Calculations on Ba2SrTi3O9 in P3m1 with DFT (PBE) yield a calculated band gap Eg of 2.4 eV.

With vdW-DF-cx, we obtain for a P substitutional on S (site 5 of 5) in Hf3S5Se in P3m1 (substitution level 1/20) (remark: doubtful: it includes the strain energy of another functional's geometry) a ΔE_sub of 2.8 eV.